Computed values

When a complex of a Ti dopant on a Hf site and a vacancy on the O sublattice in o-HfO₂ (Pca2₁) (charge +1, spin 1/2, on the O site with 4 Hf at a mean 2.18 Å, about C1 symmetry, nucleus: Ti with 6 O at 1.91 to 2.30 Å, part of the defect and with the most spin) is calculated with DD-PBE0 on HSE06 geometries (remark: transition-metal guests' couplings missed their lab check; much of the isotropic part may be the PAW potential's error; the electron may be partly the host's own; the orbital term is left out, and may be large), the isotropic part of the ⁴⁷Ti hyperfine tensor is 25.2 MHz. When Mn on Ti's site in rutile TiO2 (P42/mnm) (charge 0, spin 3/2, about D2h symmetry, nucleus: Ti with 6 O at 1.92 to 2.00 Å, 3.56 Å from the atom with the most spin, mean of 4 alike) is calculated with PBEsol on HSE06 geometries (remark: hardly checked against measurements for such a metal), the isotropic part of the ⁴⁷Ti hyperfine tensor is -0.51 MHz and the axial component of the ⁴⁷Ti hyperfine tensor, (A∥ − a_iso)/2 is -0.14 MHz. When an Os dopant on a Ti site in antiferrodistortive SrTiO₃ (charge 0, spin 1, about C1 symmetry, nucleus: Ti with 6 O at 1.89 to 2.02 Å, 3.94 Å from the atom with the most spin) is calculated with hybrid DFT (HSE06) (remark: hardly checked against measurements for such a metal; some of the distortion may be the host's own), the isotropic part of the ⁴⁷Ti hyperfine tensor is 1.06 MHz and the axial component of the ⁴⁷Ti hyperfine tensor, (A∥ − a_iso)/2 is -0.07 MHz. We ran hybrid DFT (HSE06) on a complex of a Ti dopant on a Zr site and interstitial O in monoclinic ZrO₂ (charge -1, spin 1/2, about C1 symmetry, nucleus: Ti with 7 O at 1.84 to 2.61 Å, part of the defect, 3.64 Å from the atom with the most spin) (remark: transition-metal guests' couplings missed their lab check; this charge is never the stable one) and found that its isotropic part of the ⁴⁷Ti hyperfine tensor is -0.13 MHz and its axial component of the ⁴⁷Ti hyperfine tensor, (A∥ − a_iso)/2 is -0.07 MHz.